Computed values

Calculations on Al₃C₄HfNb (P6̄m2) with PET-OMat-S (machine-learned potential) yield a bulk modulus of 196 GPa. With PBEsol+U, we obtain for an isolated sheet of Cl₂CoCrS₂ a largest spin moment on one atom of 3.092 μB. With PET-OMAD-S (machine-learned potential), we obtain for MoTi (Cmmm) a volume of 15.4 Å³/atom. Calculations on BiBr₆CuK₂ (Fm3̄m) with GLLB-SC yield a mean electron mass of 0.28 m_e. Calculations on F₃RbSn (Pm3̄m) (lattice fixed to that of CsSnF₃) with SevenNet-l3i5 (machine-learned potential) yield a lowest optical phonon at the zone centre (negative if imaginary) of -132.5 cm⁻¹. With rVV10, we obtain for MnSbS3 (R-3) a net moment of 0.00 μB/atom. With MACE-MPA-0 (machine-learned potential), we obtain for CuMg₅O₆ (C2/m) a volume of 9.7 Å³/atom. With PBEsol, we obtain for C₂HfSi (P3m1) a mean electron mass of 0.75 m_e.